Task: estimate the r2SCAN+rVV10 result for the reaction Mo(NMe2)4 → Mo(NMe2)3* + NMe2* (Mo(NMe2)4 = tetrakis(dimethylamido)molybdenum) at a full inhibitor layer of aniline (bound by aniline → C6H6N* + ½ H2; 2.7 per nm²), less one molecule per cell, on bare tungsten(110) (slab cell with a surface area of 1.48 nm²) (remark: not checked against measurements).
Answer: reaction energy (from the separated reactants to the adsorbed products) -0.76 eV

Task: estimate the optB88-vdW//r2SCAN+rVV10 result for the reaction [C4H10O3Si]H* + Hf(NMe2)4 → [C4H10O3Si]Hf(NMe2)3* + HNMe2 (Hf(NMe2)4 = tetrakis(dimethylamido)hafnium) at a full inhibitor layer of butyltrihydroxysilane (bound by Si(nBu)(OH)3 → SiC4H11O3* + ½ H2; 5.1 per nm²), less one molecule per cell, on bare ruthenium(0001) (slab cell with a surface area of 1.57 nm²) (remark: not checked against measurements; the reference layer relaxed to a lower form).
Answer: transition-state energy (relative to the separated reactants) -0.05 eV and activation barrier (from the adsorbed state) 0.79 eV

Q: What does rev-vdW-DF2//r2SCAN+rVV10 give for the reaction Hf(NMe2)4 → C8H23HfN4* + H* (by C-H scission, on the surface's metal atoms; Hf(NMe2)4 = tetrakis(dimethylamido)hafnium) at a full inhibitor layer of butanethiol (bound by BuSH → C4H9S* + ½ H2; 5.0 per nm²) on Mo(110), with half a layer of O in threefold hollows (2×1) (1.82 nm² cell) (remark: not checked against measurements; a higher saddle may lie on the way; an unconfirmed saddle; its electronic state is in doubt)?
A: The transition-state energy (relative to the separated reactants) is 3.31 eV, the activation barrier (from the adsorbed state) is 3.91 eV and the shift of the transition-state energy by the inhibitor (inhibited less uninhibited surface, each at its best site) is 5.33 eV.

Task: estimate the r2SCAN+rVV10 result for the reaction O-H* + InMe3 → O-InMe2* + CH4 (InMe3 = trimethylindium) at a full inhibitor layer of (dimethylamino)trimethylsilane (bound by SiMe3(NMe2) + H* → SiC3H9* + C2H7N; 2.5 per nm²), less one molecule per cell, on a-HfO₂ with a surface OH coverage of 6.7 per nm² (slab cell with a surface area of 1.19 nm²) (remark: one patch of a glass that a learned potential made).
Answer: reacting H-C distance at the transition state 1.36 Å, reacting In-O distance at the transition state 2.17 Å, reacting O-H distance at the transition state 1.29 Å and reacting In-C distance at the transition state 2.47 Å

Task: estimate the rev-vdW-DF2//r2SCAN+rVV10 result for Mo(CO)6 adsorbed on a full inhibitor layer of trimethoxy(phenyl)silane (bound by SiPh(OMe)3 → SiC8H11O2* + CH3O*; 1.1 per nm²) on TiN(100) (clean surface) (slab cell with a surface area of 1.78 nm²) (remark: not checked against measurements).
Answer: molecular adsorption energy (negative if bound) -0.80 eV

Task: estimate the r2SCAN+rVV10 result for the reaction Co(C5H5)* + H2 → CoH* + CpH on methylated amorphous SiO2 (a model of SiOCH), with 2.8 Si-CH3 and 1.4 OH per nm², carrying the product of O-H* + CoCp2 → O-Co(C5H5)* + CpH (slab cell with a surface area of 1.45 nm²) (remark: one patch of a glass that a learned potential made; the precursor's own reaction is doubtful; the slab may have a lower form).
Answer: Bader charge of the reacting Co atom at the transition state 0.89 e

Q: What does transition-state theory on r2SCAN+rVV10 give for the reaction [C4H9S]* + TiBr4 → Br* + [C4H9S]TiBr3 at a full inhibitor layer of butanethiol (bound by BuSH → C4H9S* + ½ H2; 6.1 per nm²), less one molecule per cell, on bare Cu(111) (1.48 nm² cell, gas at 10 Pa) (remark: not checked against measurements; from a constrained structure, not a true saddle; the top may be a constrained point on the way into the layer; with estimated vibrations)?
A: The log10 of the net rate per site in s⁻¹, ignoring competing reactions (250 °C) is -3.6, the log10 of the net rate per site in s⁻¹, ignoring competing reactions (400 °C) is -2.3 and the log10 of the net rate per site in s⁻¹, ignoring competing reactions (550 °C) is -1.7.

Q: What does r2SCAN+rVV10 give for the reaction O-H* + Ru(cymene)(chd) → O-Ru(cymene)(chd·H)* (Ru(cymene)(chd) = (1,3-cyclohexadiene)(p-cymene)ruthenium) on amorphous MoO₃ with 4.1 × 10¹⁴ OH/cm² (model of Mo native oxide) (slab cell with a surface area of 1.46 nm²) (remark: this method missed its lab check on barriers; a lower path may exist; from a constrained structure, not a true saddle; one patch of a glass that a learned potential made)?
A: The activation barrier (from the adsorbed state) is 1.39 eV and the transition-state energy (relative to the separated reactants) is -0.58 eV.

Task: estimate the transition-state theory on optB88-vdW//r2SCAN+rVV10 result for bis(acetylacetonato)dioxomolybdenum adsorbed on a full inhibitor layer of bis(dimethylamino)dimethylsilane (bound by SiMe2(NMe2)2 + H* → SiC4H12N* + C2H7N; 1.8 per nm²), less one molecule per cell, on a-Al₂O₃ with a surface OH coverage of 7.2 per nm² (slab cell with a surface area of 1.11 nm²) (remark: not checked against measurements; crowded by its periodic images; one patch of a glass that a learned potential made; the slab has a lower form; with estimated vibrations).
Answer: Arrhenius activation energy of molecular desorption (250 °C) 2.13 eV, log10 of the rate constant of molecular desorption in s⁻¹ (150 °C) -3.8, log10 of the rate constant of molecular desorption in s⁻¹ (250 °C) 1.0 and log10 of the rate constant of molecular desorption in s⁻¹ (350 °C) 4.3

Task: estimate the rev-vdW-DF2//r2SCAN+rVV10 result for the reaction O-H* + Ru(EtCp)2 → O-Ru(EtCp)* + EtCpH (Ru(EtCp)2 = bis(ethylcyclopentadienyl)ruthenium) at a full inhibitor layer of butylphosphonic acid (bound by BuPO3H2 → PC4H10O3* + H*; 2.8 per nm²) on Co native oxide surface model: wurtzite CoO(0001), 5.7 OH/nm², all bridging (slab cell with a surface area of 1.40 nm²) (remark: not checked against measurements; other bonds change too; this method nearly closes the oxide's gap).
Answer: reaction energy (from the separated reactants to the adsorbed products) 1.61 eV

Q: What does r2SCAN+rVV10 give for the reaction Cl* + MoF6 → F* + MoF5Cl on β-Si₃N₄(0001) with Cl and NH coverages of 6.0 and 6.0 nm⁻² (slab cell with a surface area of 1.50 nm²) (remark: this method missed its lab check on barriers)?
A: The activation barrier (from the adsorbed state) is 1.69 eV and the transition-state energy (relative to the separated reactants) is 1.44 eV.